Calculated properties

Formula  System  Functional  Remark  Lowest zone-center optical phonon (48-atom cell, no LO-TO splitting) [cm-1]  Highest zone-center optical phonon (48-atom cell, no LO-TO splitting) [cm-1]
rutile TiO2 with 2 Ti replaced by Ga and 1 by Mo in a supercell of 16 formula units  lowest arrangement found, stress-free, space group Cm  GGA-PBEsol  not checked against measurements  48  835